DFT results

1. rutile SnO2 (space group P4_2/mnm), As_O defect, charge +3, As relaxed off the site, like an interstitial beside a vacancy, no free-carrier scattering, averaged over directions: PBEsol (partly with r2SCAN force constants) + T-matrix and Boltzmann transport (remark: the same calculation in r2SCAN missed its lab check on dopants that give free carriers; the defect's scattering is probably a little low) defect concentration for a 10% reduction in lattice thermal conductivity at 300 K 5.9e+18 per cm³, defect concentration for a 50% reduction in lattice thermal conductivity at 300 K 7.8e+19 per cm³
2. Ca-doped polar orthorhombic Hf0.5Zr0.5O2 (Pca2₁) with Ca on 6.25% of cation sites and charge-compensating vacancies on 3.12% of O sites, clamped to the polar phase's (111) plane at 0% biaxial strain, in its own lowest orientation, one quasi-random Hf15Zr15Ca2O62 cell: r2SCAN+rVV10 (remark: not checked against measurements) shortest pseudocubic lattice parameter 5.048 Å, second-longest pseudocubic lattice parameter 5.107 Å, longest pseudocubic lattice parameter 5.252 Å
3. a-Al2O3 on a-InGa3Zn2O8, interstitial O (charge -2; 6.5 Å into the amorphous InGa3Zn2O8 from the interface; nearest its centre are O at 0.0 Å, Ga at 1.9 Å and Zn at 2.0 Å) in a stack: PBEsol on HSE06 geometries (remark: atoms' shifts narrowly missed their lab check; one small model of the interface; includes a wider rearrangement of the stack; atoms move off their sites) initial-state Ga 2p XPS shift produced by the defect at a single atomic site 1.9 Å from its center -0.35 eV, initial-state Zn 2p XPS shift produced by the defect at a single atomic site 2.0 Å from its center -0.36 eV, initial-state In 3d XPS shift produced by the defect at a single atomic site 2.2 Å from its center -0.41 eV, initial-state In 3d XPS shift produced by the defect at a single atomic site 2.3 Å from its center -0.30 eV, initial-state O 1s XPS shift produced by the defect at a single atomic site 2.7 Å from its center -0.37 eV, initial-state O 1s XPS shift produced by the defect at a single atomic site 2.9 Å from its center -0.43 eV
4. amorphous gallium zinc oxide with an atomic Ga:Zn ratio of 2:1, Ga atom (bonded to 4 O at 1.81 to 1.87 Å) (the highest in coupling of 4 such), defect-free, quenched sample 6: LAK on r2SCAN geometries (remark: such values missed their lab check; a learned potential made the glass) C_Q(⁷¹Ga) -13.1 MHz
5. amorphous indium gallium oxide with an atomic In:Ga ratio of 1:5, O atom (neighbours Ga at 1.83 Å (which has 4 O), Ga at 1.89 Å (4 O), Ga at 2.14 Å (5 O); 1.45 Å from the defect) at an O vacancy (charge +2; the missing O was bonded to 1 In and 2 Ga; nearest metals Ga at 1.7 Å, Ga at 2.3 Å, In at 2.5 Å, Ga at 3.0 Å and Ga at 3.2 Å), 1 eV broadening, energy scale calibrated to ZnO's measured peak: r2SCAN with half a core hole (remark: not checked against measurements; a learned potential made the glass) O K-edge σ_abs at peak 1 of 3 1.44 Mb, O K-edge XANES peak height (absolute cross section, 2nd of 3 peaks) 0.75 Mb, O K-edge absorption cross section at the 3rd of 3 peaks 0.60 Mb
6. CoSi2(111) (bare, Si-Co-Si termination), surface Si atom (bonded to 3 Co and 3 Si, and to Br of the adsorbate; 0.1 Å below the adsorbate-free surface's top heavy atom; one of 2 alike) beside reacted SiBr4 (split into Br2Si (on Co and Si) and 2 × Br (on Co and Si)), coverage 0.91 per nm²: RPBE ΔSCF on r2SCAN+rVV10 geometries (remark: its lab check passed, but had no case like this; other products may be lower) binding energy of the Si 2p3/2 photoemission line (zero at the Fermi level, calibrated using one measured line) 99.46 eV, Si 2p3/2 chemical shift referenced to the substrate's own Si 2p3/2 line -0.04 eV
7. Si3H8 adsorbed on Si-terminated tetragonal MoSi2(112) precovered with 3.6 (Cp) per nm², 1.65 nm² cell: optB88-vdW//rev-vdW-DF2 (remark: the same calculation in rev-vdW-DF2 missed its lab check on clean surfaces; the search may have missed a lower arrangement of the layer) ΔE_ads (negative for stable adsorption) -0.57 eV
8. Ge, S_Ge-Si_Ge pair, at the measured lattice, charge +1, spin 1/2, about Cs symmetry, nucleus: Ge with 4 Ge at 2.44 to 2.45 Å, 3.92 Å from the atom with the most spin: r2SCAN on HSE06 geometries (remark: the isotropic part lacks core polarization) a_iso(⁷³Ge) -19.1 MHz, ⁷³Ge anisotropic hf coupling A_aniso (A∥ = A_iso + 2A_aniso) -1.65 MHz